Crystal  Symmetry  Theory  Mean bond length between the Pd site and its 7 nearest neighbours [angstrom]
Ti3PdSi4  Pm  PBEsol  2.591